Computed values

Crystal; Case; Theory; Remark; Result
a-Al2O3-coated a-InGaZn4O7; "O atom (bonded to 1 Al at 1.77 Å and 2 Zn at 1.88 to 2.02 Å; 2.8 Å from the defect's centre; 0.4 Å into the amorphous Al2O3 from the interface) at an O vacancy (charge 0; 0.1 Å into the amorphous Al2O3 from the interface) in a stack"; PBEsol ΔSCF on HSE06 geometries; "atoms' shifts narrowly missed their lab check; one small model of the interface; includes a wider rearrangement of the stack"; "core-level O 1s binding-energy shift (relative to the same atom without the defect) -0.39 eV; initial-state part of the O 1s shift (relative to the same atom without the defect) -0.22 eV; final-state (screening) part of the O 1s shift (relative to the same atom without the defect) -0.17 eV"
cubic yttrium(III) oxide; substitutional Cu impurity at the Y site, charge -2, on the Y site with 6 O at 2.25 to 2.33 Å, atom: O with 3 Y at 2.13 to 2.22 Å, 2.6 Å from the defect; r²SCAN ΔSCF; such values missed their lab check; "core-level O 1s binding-energy shift (relative to the perfect crystal) -1.27 eV; initial-state part of the O 1s shift (relative to the perfect crystal) -1.25 eV; final-state (screening) part of the O 1s shift (relative to the perfect crystal) -0.02 eV"
amorphous ternary oxide containing gallium and zinc in a mole ratio of 1 to 1; "O atom (of a hydroxyl; neighbours Zn at 1.88 Å (which has 4 O), Zn at 1.98 Å (4 O); H at 0.986 Å; 0.99 Å from the defect) at interstitial H (charge -1; as a hydroxyl; nearest metals Zn at 2.2 Å, Zn at 2.4 Å, Ga at 2.5 Å, Ga at 3.0 Å and Ga at 3.0 Å)"; LAK ΔSCF on r²SCAN geometries; "a learned potential made the glass; metals trap two of the electrons; includes a lasting rearrangement of the glass; without the cell's charged background, about 0.2 eV higher per unit of positive charge"; core-level O 1s binding-energy shift (relative to its element's mean in the defect-free film) 0.47 eV
underdense amorphous InGaZnO4 of density 5.53 g/cm³; "O atom (neighbours Ga at 1.82 Å (which has 4 O), In at 2.13 Å (3 O), In at 2.20 Å (6 O); 2.95 Å from the defect) at an O vacancy with one H 2.7 Å away (charge -1; as H on metal; the missing O was bonded to 2 In and 1 Zn; the metals nearest to the vacant site are Zn at 1.7 Å, In at 1.7 Å, In at 2.3 Å, Zn at 3.2 Å and In at 3.3 Å)"; r²SCAN ΔSCF; "not checked against measurements; a learned potential made the glass; metals trap two of the electrons, and in HSE06 such forms are almost never as stable as charge +1; without the cell's charged background, about 0.2 eV higher per unit of positive charge"; core-level O 1s binding-energy shift (relative to its element's mean in the defect-free film) -0.36 eV